DFT results

hybrid DFT (HSE06) run on cubic potassium astatide(110) surface (space group Fm-3m), 12.7-Å-thick slab finished: surface energy = 0.2 J/m2
DFT (PBEsol) run on monoclinic Sc6Te2Se(010) surface (space group C2/m), 3.8-Å-thick slab finished: surface energy = 1.3 J/m2